Calculated properties

* tetragonal LaLuMgO4 (I4mm, tetragonal), external pressure of 6 GPa: DFT (r2SCAN) (remark: doubtful) direction-averaged hole mass mh (harmonic mean) 2.252 m_e
* orthorhombic Cl2Na3P2V (Fmm2, orthorhombic): DFT (r2SCAN) direction-averaged hole mass mh (harmonic mean) 1.286 m_e
* Ba2SrZr3O9 (P4mm), on the lattice of Ba2SrTi3O9: DFT (PBE) direction-averaged hole mass mh (harmonic mean) 1.473 m_e
* trigonal Ge2S5SbSc (P3m1, trigonal): DFT-LDA direction-averaged hole mass mh (harmonic mean) 0.408 m_e
* trigonal ordered Cd0.5Zn0.5S (P3m1, trigonal), ε = +3% along [11-20], all other strain components zero: DFT (PBE) direction-averaged hole mass mh (harmonic mean) 0.384 m_e, elastic strain energy 4.753 meV per atom, uniaxial stress (tension positive) 2.460 GPa
* monoclinic HfO4Si (P2, monoclinic), ε = -2.25% along [010], all other strain components zero: DFT (PBE) (remark: doubtful) direction-averaged hole mass mh (harmonic mean) 2.485 m_e
* monoclinic ordered Sc0.25In0.25Al0.5N (Pm, monoclinic), under uniaxial strain of +2.4% in the [010] direction: DFT (PBE) (remark: doubtful) direction-averaged hole mass mh (harmonic mean) 1.224 m_e
* monoclinic ordered PbS0.375Se0.625 (Pm, monoclinic), biaxial ε∥ = -1.6%, (001) plane: DFT (PBEsol) (remark: doubtful: the gap is so narrow that the bands may be inverted) direction-averaged hole mass mh (harmonic mean) 0.130 m_e
* monoclinic ordered Mg0.25Hg0.75S (Pm, monoclinic): DFT (PBEsol) (remark: doubtful: the gap is so narrow that the bands may be inverted) direction-averaged hole mass mh (harmonic mean) 0.118 m_e
* Li2TaNbO6 (R3), +3.6% shear strain between [0001] and [1-100]: DFT (PBE) (remark: doubtful) direction-averaged hole mass mh (harmonic mean) 1.838 m_e
* monoclinic ordered W0.5Mo0.5O3 (P21, monoclinic), under uniaxial strain of +1% in the [100] direction: DFT (PBE) direction-averaged hole mass mh (harmonic mean) 1.860 m_e
* monoclinic Cd3Mg3S4Se2 (Cm, monoclinic), under +2.25% shear between [010] and [001]: AM05 direction-averaged hole mass mh (harmonic mean) 0.498 m_e
* hexagonal ordered MoS0.5Se1.5 (P-6m2, hexagonal): MS2 direction-averaged hole mass mh (harmonic mean) 1.113 m_e
* orthorhombic ordered Mg0.6Cd0.4O (Immm, orthorhombic), biaxial ε∥ = +2%, (001) plane: DFT-LDA direction-averaged hole mass mh (harmonic mean) 1.584 m_e, elastic strain energy 7.360 meV per atom, mean biaxial stress (tension positive) 5.480 GPa
* monoclinic ordered InGa0.5Al0.5S3 (Cm, monoclinic): PBE+D3 direction-averaged hole mass mh (harmonic mean) 1.050 m_e
* trigonal ordered Na0.75Li0.25S (P-3m1, trigonal), biaxial ε∥ = +1.2%, (0001) plane: DFT-LDA (remark: doubtful) direction-averaged hole mass mh (harmonic mean) 1.143 m_e
* hexagonal InGaO3 (P63/mmc), -1.5% uniaxial strain along [0001]: r²SCAN+rVV10 direction-averaged hole mass mh (harmonic mean) 1.536 m_e
* cubic BaTiO3 (Pm-3m), +2% biaxial strain in the (001) plane: DFT (PBE) (remark: doubtful) direction-averaged hole mass mh (harmonic mean) 1.218 m_e
* rock-salt AgCl (Fm-3m), +1% biaxial strain in the (001) plane, other dimensions held: DFT-LDA direction-averaged hole mass mh (harmonic mean) 0.606 m_e, elastic strain energy 1.588 meV per atom, mean biaxial stress (tension positive) 1.401 GPa
* GeSb2Te4, free-standing 2D crystal: DFT (PBE) direction-averaged hole mass mh (harmonic mean) 0.223 m_e
* hexagonal ordered InSe0.5S0.5 (P-6m2, hexagonal), biaxial ε∥ = -1%, (0001) plane: rev-vdW-DF2 direction-averaged hole mass mh (harmonic mean) 0.186 m_e, elastic strain energy 1.431 meV per atom, mean biaxial stress (tension positive) -0.807 GPa
* monoclinic GeMgO3 (C2/m, monoclinic), (001) plane strained biaxially by +2%, remaining dimensions unchanged: DFT (PBEsol) direction-averaged hole mass mh (harmonic mean) 2.977 m_e, mean biaxial stress (tension positive) 5.585 GPa
* orthorhombic O6Pb2SnTi (Pmm2, orthorhombic): DFT-LDA (remark: doubtful) direction-averaged hole mass mh (harmonic mean) 0.628 m_e
* trigonal BInN2 (P3m1, trigonal): LAK direction-averaged hole mass mh (harmonic mean) 0.413 m_e
* monoclinic BGa2P4Sc (Pm, monoclinic), external pressure of 8 GPa: GLLB-SC direction-averaged hole mass mh (harmonic mean) 0.589 m_e
* rhombohedral AlInO3 (R32, rhombohedral): DFT (r2SCAN) (remark: doubtful) direction-averaged hole mass mh (harmonic mean) 1.716 m_e
* GeSiO4 (C2): GLLB-SC (remark: doubtful) direction-averaged hole mass mh (harmonic mean) 4.597 m_e
* monoclinic ordered Hf0.25Ti0.75O2 (P2, monoclinic): GFN1-xTB (tight binding) direction-averaged hole mass mh (harmonic mean) 1.217 m_e
* rhombohedral ordered In1.5Ga0.5O3 (R3, rhombohedral), biaxial ε∥ = +1.5%, (0001) plane: PBE+D3 (remark: doubtful) direction-averaged hole mass mh (harmonic mean) 2.735 m_e
* cubic ordered AlP0.5As0.5 (F-43m, cubic): TPSS direction-averaged hole mass mh (harmonic mean) 0.300 m_e
* trigonal SSe2Zn3 (P3m1, trigonal): PBE+D3(BJ) direction-averaged hole mass mh (harmonic mean) 0.277 m_e
* rhombohedral ordered In0.2Ga0.6Al0.2N (R3m, rhombohedral): DFT-LDA direction-averaged hole mass mh (harmonic mean) 0.522 m_e